Calculated properties

## Cs2AcPu2O7 (space group P1)
r2SCAN results
distance to the next valence band of its spin: 0.05 eV

## Cu2CoF8 (space group No. 2)
r²SCAN+U+rVV10 results
distance to the next valence band of its spin: 1.11 eV

## La2MnSnO6 (space group No. 148)
r²SCAN+U results
distance to the next valence band of its spin: 0.32 eV

## Na2SrUTe4 (space group I-4m2)
r²SCAN+rVV10 results
distance to the next valence band of its spin: 0.04 eV